DFT results

crystal & case & functional & remark & result \\
\hline
amorphous HfO$_{2}$ on an amorphous InGaZn$_{4}$O$_{7}$ substrate & Hf atom (bonded to 6 O at 1.98 to 2.15 Å; 2.5 Å from the defect's centre; 1.2 Å into the amorphous HfO2 from the interface) at an O vacancy with added H (charge +3; 1.0 Å into the amorphous HfO2 from the interface) in a stack & r²SCAN ΔSCF on HSE06 geometries & atoms' shifts narrowly missed their lab check; one small model of the interface; includes a wider rearrangement of the stack; atoms move off their sites; the passivant doesn't stay bonded at the defect; the frozen core made Hf's shifts 21% too large in test molecules & ΔBE(Hf 4f) vs. the interior mean of defect-free amorphous HfO$_{2}$ 0.19 eV \\
monoclinic HfO2(001) on amorphous SiO2 & Hf atom (bonded to 6 O at 2.03 to 2.24 Å and 1 Si at 3.08 Å; 2.1 Å from the defect's centre; 1.0 Å into the monoclinic HfO2 from the interface) at an O vacancy (charge 0; 0.6 Å into the amorphous SiO2 from the interface) in a stack & PBEsol ΔSCF on HSE06 geometries & atoms' shifts narrowly missed their lab check; one small model of the interface; the frozen core made Hf's shifts 21% too large in test molecules & ΔE$_{B}$(Hf 4f) relative to the average inside defect-free monoclinic HfO$_{2}$ 0.30 eV; initial-state part of the Hf 4f XPS chemical shift, measured from the mean line position within the monoclinic HfO$_{2}$ with the defect absent 0.33 eV; final-state binding-energy shift ΔE$_{final}$ of Hf 4f w.r.t. the interior average of pristine monoclinic-phase HfO$_{2}$ -0.03 eV \\
amorphous HfO$_{2}$ on an amorphous Al$_{2}$O$_{3}$ substrate & Hf atom (bonded to 6 O at 2.07 to 2.26 Å and 1 Al at 3.10 Å; 2.1 Å from the defect's centre; 1.4 Å into the amorphous HfO2 from the interface) at an O vacancy (charge 0; 0.1 Å into the amorphous Al2O3 from the interface) in a stack & HSE06 ΔSCF & atoms' shifts narrowly missed their lab check; one small model of the interface; a lower structure may be missing; the frozen core made Hf's shifts 21% too large in test molecules & ΔE$_{B}$(Hf 4f) relative to the same atom in the defect-free system -0.45 eV \\
2H-AlN & Hf$_{Al}$–Ge$_{Al}$ complex, charge -2, atom: Hf with 4 N at 2.01 to 2.29 Å and 1 Ge at 2.47 Å, part of the defect & HSE06 ΔSCF on r²SCAN geometries & such values missed their lab check, which had only other elements; the frozen core may make Hf's shifts 10 to 20% too large & Hf 4f core-level binding energy shift relative to substitutional Hf on the Al site in charge state +1 -3.60 eV \\